- Sr3Ni4Zn4 (space group I-43m): a calculation of the electrons' pair interaction (RPA screening on LDA's bands, with Morel-Anderson retardation) renormalised Coulomb pseudopotential (phonon energy 25 meV) 0.16
- Y2Ir2Ge (space group C2/c): a calculation of the electrons' pair interaction (RPA screening on LDA's bands, with Morel-Anderson retardation) renormalised Coulomb pseudopotential (phonon energy 25 meV) 0.12